Mg2ICl3 [P-3m1] by r2SCAN+rVV10 => in-plane (ab) electron effective mass 0.36 m0, electron effective mass along [001] 0.40 m0
sodium zinc orthosilicate [Pc] by r2SCAN => electron effective mass along b 0.43 m0, effective mass of electrons in the plane perpendicular to that direction 0.45 m0
NaYb2F7 [Cmm2] by r2SCAN => electron effective mass along [001] 13 m0
F3 I1 Sn2 [Cmcm] by r2SCAN => m_e* along a 0.42 m0, electron effective mass along [001] 0.45 m0, electron effective mass along b 2.1 m0
AgPt2S4 [P2/m] by r2SCAN => electron effective mass along b 0.27 m0, m_e* at 11° from [101] 0.29 m0, m_e* at 6° from [10−1] 0.52 m0
As1 F6 Rb3 [R3] by r2SCAN => in-plane (ab) electron effective mass 2.9 m0, electron effective mass along [001] 1.6 m0
Mg2 O5 W1 [Cmcm] by r2SCAN => m_e* along a 0.85 m0, electron effective mass along b 2.2 m0, electron effective mass along [001] 2.5 m0
Mn1 S4 Y2 [Cmc21] by r2SCAN => m_e* along a 0.38 m0, electron effective mass along b 0.73 m0, electron effective mass along [001] 0.97 m0
C5H5AlBr3N [P21/c] by r2SCAN+rVV10 => m_e* (11° from [100]) 7.3 m0, conduction-band effective mass at 11° from the normal to the (001) plane 17 m0, electron effective mass along b 22 m0
Co2 F8 Li1 Tl1 [Cmmm] by r2SCAN+U => electron effective mass along b 0.69 m0, electron effective mass along [001] 0.76 m0, m_e* along a 0.86 m0
Br6 K2 Sn1 Tl2 [C2/m] by r2SCAN+rVV10 => conduction-band effective mass at 12° from the normal to the (001) plane 0.36 m0, electron effective mass along b 0.39 m0, m_e* (12° from [100]) 1.7 m0
C30H36N2O2 [P-1] by r2SCAN+rVV10 => electron effective mass m* along a direction tilted 7° from the reciprocal axis b* 2.1 m0, m_e* (6° from [100]) 3.1 m0
C12H9Cl5FeN3P3 [P21/m] by r2SCAN+rVV10 => m_e* (4° from [100]) 2.7 m0, electron effective mass along b 11 m0, conduction-band effective mass at 4° from the normal to the (001) plane 17 m0
C6H8N4 [Pna21] by r2SCAN+rVV10 => electron effective mass along b 0.83 m0, m_e* along a 4.5 m0, electron effective mass along [001] 10 m0
CoMoF6 [R-3] by r2SCAN+U => in-plane (ab) electron effective mass 11 m0, electron effective mass along [001] 5.2 m0
C6H5N5 [Cc] by r2SCAN+rVV10 => electron mass in a direction 5° away from the perpendicular to the b–c plane 3.7 m0, electron effective mass along b 4.1 m0, electron effective mass in a direction tilted 5 degrees from the c axis 16 m0
Nb2 Nd1 O8 Pr1 [I-4] by r2SCAN => in-plane (ab) electron effective mass 1.9 m0, electron effective mass along [001] 19 m0
Ca2 Mo3 O8 [P-1] by r2SCAN+U => electron effective mass at 5° from the b axis 8.5 m0, m_e* (23° from [100]) 40 m0
Cl6 In1 Na2 Sb1 [R3] by r2SCAN+rVV10 => in-plane (ab) electron effective mass 2.2 m0, electron effective mass along [001] 2.1 m0
C12H9Cl3N2Sn [P-1] by r2SCAN+rVV10 => m_e* at 8° from [111] 6.7 m0, m_e* at 16° from [1−10] 19 m0, m_e* at 14° from [11−1] 37 m0
P1 S4 V1 [C2/m] by r2SCAN+rVV10 => electron effective mass along b 0.16 m0, m_e* at 29° from [101] 0.82 m0, m_e* at 14° from [10−1] 16 m0
ZnBeTe2 [Pmn21] by r2SCAN+rVV10 => electron effective mass along b 0.25 m0, m_e* along a 0.56 m0, electron effective mass along [001] 2.5 m0
Ca1 Ni2 O4 [Pbcm] by r2SCAN+U => electron effective mass along [001] 0.78 m0, m_e* along a 1.0 m0, electron effective mass along b 1.3 m0
Ba2TeS [P4/mmm] by r2SCAN+rVV10 => in-plane (ab) electron effective mass 0.31 m0, electron effective mass along [001] 0.95 m0
Ba2 O8 Ru3 [C2/m] by r2SCAN => electron effective mass along [001] 4.0 m0, electron effective mass along b 30 m0
molybdenum dichloride dioxide [Pmm2] by r2SCAN+rVV10 => m_e* along a 1.6 m0, electron effective mass along b 4.7 m0
C12H11Br2NO4 [P-1] by r2SCAN+rVV10 => electron effective mass in a direction tilted 9 degrees from the c axis 3.6 m0, electron mass in a direction 11° away from the perpendicular to the b–c plane 14 m0
Ac1 Cl4 Li1 [I41/a] by r2SCAN+rVV10 => in-plane (ab) electron effective mass 8.9 m0, electron effective mass along [001] 11 m0
Ag2 Na2 Te4 Th1 [C2/m] by r2SCAN+rVV10 => electron effective mass in a direction tilted 4 degrees from the c axis 0.36 m0, electron effective mass along b 0.43 m0, electron mass in a direction 4° away from the perpendicular to the b–c plane 2.3 m0
Au3 C6 Cd1 K1 N6 [P312] by r2SCAN => in-plane (ab) electron effective mass 0.28 m0, electron effective mass along [001] 2.3 m0
Ag1 O7 P2 Sr1 [P21/c] by r2SCAN => m_e* (3° from [100]) 34 m0
KGaNpO5 [C2/c] by r2SCAN => electron effective mass in a direction tilted 3 degrees from the c axis 1.4 m0, electron effective mass along b 6.6 m0, electron mass in a direction 3° away from the perpendicular to the b–c plane 9.4 m0